Simulation summary

crystal	case	theory	remark	thermochemical threshold energy at 0 K [eV]
gas-phase ion-pair formation e⁻ + LiCp → Li⁺ + Cp⁻ + e⁻	-	ωB97M-V//ωB97X-D3(BJ)	not checked against measurements	7.27
Br⁻ formation from gaseous SiFClBr by electron-induced ion-pair dissociation, leaving SiFCl⁺	-	ωB97M-V//ωB97X-D3(BJ)	not checked against measurements	8.72
the gas-phase dissociative ionization e⁻ + CrOCl4 → CrOCl3⁺ + Cl + 2 e⁻	-	ωB97M-V//ωB97X-D3(BJ)	not checked against measurements; the double hybrid and the other functionals disagree; spin-contaminated	10.89
dissociative electron capture by gaseous CF<sub>3</sub>CH<sub>2</sub>I to give CF<sub>3</sub>CHI + H⁻	parent molecule: 1,1,1-trifluoro-2-iodoethane	r2SCAN-D4//ωB97X-D3(BJ)	not checked against measurements	3.34
gas-phase reaction e + AlCl₂(OH) → OH⁺ + AlCl₂ + 2e	-	CCSD(T)//ωB97X-D3(BJ)	not checked against measurements	18.41
gas-phase electron–CoCl<sub>2</sub>(C<sub>2</sub>H<sub>4</sub>) collision process yielding the CoCl(C<sub>2</sub>H<sub>4</sub>)⁺ fragment ion, a neutral Cl atom and 2 free electrons	-	B2GP-PLYP-D3(BJ)//ωB97X-D3(BJ)	not checked against measurements	11.14
gas-phase ion-pair formation e⁻ + AlMe2(tBu) → AlMe2⁻ + tBu⁺ + e⁻	-	ωB97M-V//ωB97X-D3(BJ)	not checked against measurements	8.73
the gas-phase dissociative ionization e⁻ + BaI → Ba⁺ + I + 2 e⁻	-	ωB97M-V//ωB97X-D3(BJ)	not checked against measurements; the neutral has a lower form	8.31
gas-phase ion-pair formation e⁻ + InMe2(PH3) → InMe2⁻ + PH3⁺ + e⁻	-	PBE0-D3(BJ)//ωB97X-D3(BJ)	not checked against measurements	8.84
gas-phase electron-impact dissociative ionization e + CH<sub>2</sub>CN → CN⁺ + CH<sub>2</sub> + 2e	parent molecule: cyanomethyl radical	CCSD(T)//ωB97X-D3(BJ)	not checked against measurements	19.80
reaction SnBrI<sub>2</sub>(g) + e⁻ → SnI<sub>2</sub>⁺(g, rearranged) + Br⁻(g) + e⁻	-	ωB97M-V//ωB97X-D3(BJ)	not checked against measurements	7.06
gas-phase dissociative ionization e⁻ + IrMeF2 → IrMeF + F⁺ + 2 e⁻	-	ωB97M-V//ωB97X-D3(BJ)	not checked against measurements; a ground state's spin is unsure	21.95
the gas-phase ion-pair formation e⁻ + WFCl → WF⁺ + Cl⁻ + e⁻	-	CCSD(T)//ωB97X-D3(BJ)	not checked against measurements; a ground state's spin is unsure	9.30
gas-phase reaction e + ScH<sub>2</sub>(NH<sub>2</sub>) → NH<sub>2</sub>⁺ + ScH<sub>2</sub> + 2e	-	r2SCAN-D4//ωB97X-D3(BJ)	not checked against measurements	15.33
gas-phase dissociative electron attachment e⁻ + SiMe3Et → SiMe2Et + CH3⁻	-	PBE0-D3(BJ)//ωB97X-D3(BJ)	not checked against measurements	3.86
gas-phase dissociative electron attachment e⁻ + Zr(NMe2) → Zr + NMe2⁻	-	r2SCAN-D4//ωB97X-D3(BJ)	not checked against measurements; a ground state's spin is unsure; an atom's spin-orbit lowering may be too small	3.01
dissociative electron attachment to gas-phase Si<sub>2</sub>F<sub>6</sub> yielding SiF<sub>3</sub>SiF<sub>2</sub>⁻ + F	parent molecule: hexafluorodisilane	CCSD(T)//ωB97X-D3(BJ)	not checked against measurements	4.35
dissociative (e,2e) reaction of gas-phase GeBrI leading to neutral GeBr and the I⁺ ion	-	B2GP-PLYP-D3(BJ)//ωB97X-D3(BJ)	not checked against measurements	13.04
the gas-phase dissociative electron attachment e⁻ + GeHFCl → GeHCl + F⁻	-	B2GP-PLYP-D3(BJ)//ωB97X-D3(BJ)	not checked against measurements	0.47
gas-phase ion-pair formation e⁻ + InMe2I → InMe2⁺ + I⁻ + e⁻	-	CCSD(T)//ωB97X-D3(BJ)	not checked against measurements	6.07
the gas-phase ion-pair formation e⁻ + AlH(OSiMe3) → AlH⁺ + OSiMe3⁻ + e⁻	-	PBE0-D3(BJ)//ωB97X-D3(BJ)	not checked against measurements	9.64
gas-phase dissociative ionization e⁻ + MgCl(OEt) → MgCl⁺ + OEt + 2 e⁻	-	r2SCAN-D4//ωB97X-D3(BJ)	not checked against measurements; a structure keeps a stray imaginary mode	11.53
reaction AlCl(OH₂)(g) + e⁻ → Al(OH₂)⁺(g) + Cl(g) + 2e⁻	-	PBE0-D3(BJ)//ωB97X-D3(BJ)	not checked against measurements	10.26
the gas-phase dissociative ionization e⁻ + PO2F → POF⁺ + O + 2 e⁻	-	PBE0-D3(BJ)//ωB97X-D3(BJ)	not checked against measurements	16.45